| Crystal | Space group | Case | Theory | Remark | Result |
|---|---|---|---|---|---|
| Ga4CO4 | Cmc21 | in the Al4CO4 lattice | TPSS | doubtful | hole mass (harmonic mean over directions) 0.843 m_e |
| PbNb2O2F8 | P-1 | - | mTASK | - | hole mass (harmonic mean over directions) 1.598 m_e |
| SrMg3PbN4 | Cm | -3% uniaxial strain along [001] | DFT (PBEsol) | - | hole mass (harmonic mean over directions) 2.110 m_e; energy relative to the unstrained cell 5.767 meV/atom; uniaxial stress, positive in tension -4.150 GPa |
| alpha-HgS | - | applied [1-100]–[11-20] shear of +1.5% | vdW-DF | - | hole mass (harmonic mean over directions) 1.166 m_e; energy relative to the unstrained cell 0.299 meV/atom; shear stress 0.257 GPa |
| WMo2Se4Te2 | P3m1 | - | DFT-LDA | - | hole mass (harmonic mean over directions) 0.743 m_e |
| Rb2CaBr4 | I4/mmm | - | r2SCAN meta-GGA | - | hole mass (harmonic mean over directions) 2.106 m_e |
| GeSi2O6 | C222 | -0.8% isotropic strain within the (001) plane | mBJ | doubtful | hole mass (harmonic mean over directions) 3.528 m_e |
| keatite (SiO2) | P43212 | -1.5% uniaxial strain along [001] | DFT (PBEsol) | doubtful | hole mass (harmonic mean over directions) 3.439 m_e |
| Mg3MoN4 | Pmn21 | +1.5% isotropic strain within the (010) plane | r2SCAN meta-GGA | doubtful | hole mass (harmonic mean over directions) 1.748 m_e |
| Sc2S3 | Fddd | - | DFT (PBEsol) | - | hole mass (harmonic mean over directions) 0.425 m_e |
| willemite-II Si3N4 | - | - | DFT (PBEsol) | doubtful | hole mass (harmonic mean over directions) 1.319 m_e |
| CsKSF6 | P312 | - | DFT (PBEsol) | doubtful | hole mass (harmonic mean over directions) 4.047 m_e |
| PtN2 | Pa-3 | under biaxial strain of +1.6% in the (001) plane, other dimensions fixed | DFT-LDA | doubtful | hole mass (harmonic mean over directions) 0.235 m_e |
| C8H8OSe2 | P-1 | - | BEEF-vdW | - | hole mass (harmonic mean over directions) 2.445 m_e |
| CBr4 phase II | - | - | r2SCAN+rVV10 | doubtful | hole mass (harmonic mean over directions) 5.302 m_e |
| C2H3N | P21/c | - | rVV10 | doubtful | hole mass (harmonic mean over directions) 5.164 m_e |
| SrYAgSe3 | Cmcm | +1.5% isotropic strain within the (100) plane | DFT (PBEsol) | - | hole mass (harmonic mean over directions) 0.364 m_e; energy relative to the unstrained cell 3.045 meV/atom; mean in-plane stress, positive in tension 1.335 GPa |
| Cd5BeS3Te3 | Cm | -3.6% isotropic strain within the (001) plane | LAK | - | hole mass (harmonic mean over directions) 0.400 m_e |
| As3SeS2Cl3 | P1 | ordered, space group P1, 53% unlike pairs | HSE06+D3(BJ) | - | hole mass (harmonic mean over directions) 1.090 m_e |
| CS2 | Pbcn | - | DFT-LDA | - | hole mass (harmonic mean over directions) 0.839 m_e |
| ScBi3Sb2Te9 | P3m1 | - | rev-vdW-DF2 | - | hole mass (harmonic mean over directions) 0.108 m_e |
| MgSnS2 | P4/nmm | in the MgSnSe2 lattice | DFT (PBEsol) | - | hole mass (harmonic mean over directions) 0.167 m_e; median energy of the optical transitions 2.963 eV |
| C6Cl4O2 | P21/c | -1.5% biaxial strain in the (001) plane | HSE06+D3 | doubtful | hole mass (harmonic mean over directions) 2.768 m_e |
| Mo3Se5Te | Cm | - | rev-vdW-DF2 | - | hole mass (harmonic mean over directions) 1.082 m_e |